{"formula": "O vacancy with added N near the Al2O3/Al0.25Ga0.75N(0001) interface", "case": "1.1 Å from the N-face Al0.25Ga0.75N (000-1) interface (interface 2) into the amorphous Al2O3", "xc": "r2SCAN", "remark": "one site in one model; shallow levels aren't counted", "stable defect charge at EF − EV = 0, with EV that of Al0.25Ga0.75N [e]": 1, "stable charge state at the CBM of Al0.25Ga0.75N [e]": -1}